Computed values

Compound, Space group, Case, Theory, Result, observed
Fe2CoIr, P4/mmm, -, r²SCAN, largest atom-resolved magnetic moment 3.25 μB; μ0M 2.12 T; abs((N_↑ − N_↓)/(N_↑ + N_↓)) at EF 63 %; FM stabilisation energy against the most favourable competing order 21 meV per magnetic atom, -
PdCdAs(114), I4/mmm, -, r²SCAN, surface energy σ 0.74 J m⁻², -
CuI, C2/m, -, r²SCAN+rVV10, formation energy -0.18 eV/atom, CuI (F-43m): formation enthalpy = -67.8 kJ/mol (298.15 K)
Cs5SiAs3, P-62m, -, r²SCAN, formation energy -0.50 eV/atom, -
ZnGaAlGeN4, I-4, -, HISS, band gap calculated with HISS 4.57 eV; computed HISS minimum direct gap minus fundamental gap 0.00 eV, -
Ca2Pt3O8, R-3m, temperature: 300, Boltzmann equation in r²SCAN, "average lattice thermal conductivity at room temperature (r2SCAN) 26.6 W/(m K); smallest principal value of the lattice thermal conductivity tensor at room temperature from the Boltzmann transport equation with r²SCAN 15.84 W/(m K); lattice thermal conductivity anisotropy ratio κ_max/κ_min at room temperature (BTE, r2SCAN) 2.02; mean relative phonon linewidth at room temperature (BTE, r2SCAN) 0.65 %; proportion of κL due to wave-like phonon tunnelling at room temperature (Boltzmann equation, r2SCAN) 0.99 %", -
MgSi12C12(11-20), P3m1, -, r²SCAN, surface energy σ 3.02 J m⁻², -
silicon ditelluride, Fdd2, -, r²SCAN, theoretical density 4.23 g/cc; ΔE vs. competing phases 15 meV/atom; cohesive energy 3.16 eV/atom, SiTe2 (phase not stated): density = 4.39 g/cm³